Computed values

compound & space group & case & theory & remark & result \\
\hline
cassiterite (O$_{2}$Sn) & - & Zn on the Sn site adjacent to Zn on the Sn site (Zn$_{\mathrm{Sn}}$–Zn$_{\mathrm{Sn}}$) & HSE06 & the host may rearrange around Zn_Sn–Zn_Sn(-1) & total magnetic moment in charge state -1 1 μB \\
Ge$_{0.075}$Zr$_{0.925}$O$_{2}$ & P2$_{1}$/c & configurationally random alloy & r2SCAN & - & ⟨d$_{NN}$(Zr–O)⟩ 2.17 angstrom; ⟨d$_{NN}$(Ge–O)⟩ 2.11 angstrom \\